Task: estimate the ωB97X-D3(BJ) result for gaseous Cr(C6H6)(CO)3 (name: (benzene)tricarbonylchromium).
Answer: min. Cr-C distance (centre to ligand) 1.853 Å, longest Cr–C distance from the central atom to a ligand 2.192 Å, ∠C–Cr–C 89 degrees and C-Cr-C6H6 angle 126 degrees